formula & space group & theory & mixing energy relative to GaN and GaP in the F$\bar{4}$3m structure [meV atom⁻¹] \\
\hline
Ga$_{8}$P$_{5}$N$_{3}$ & I$\bar{4}$m2 & GGA-PBE & 209.0 \\